hexagonal lanthanum(III) oxide, manganese incorporated on the lanthanum sublattice (MnLa), charge 0, spin 2, about C1 symmetry, nucleus: La with 7 O at 2.34 to 2.98 Å, 3.91 Å from the atom with the most spin by hybrid DFT (HSE06) (remark: hardly checked against measurements for such a metal; the isotropic part lacks core polarization) => smallest-magnitude principal value of the HFC tensor A(¹³⁹La) 3.00 MHz, middle eigenvalue of the ¹³⁹La hyperfine interaction tensor (ordered by absolute value) 3.19 MHz, ¹³⁹La A-tensor principal component (largest in magnitude) 4.10 MHz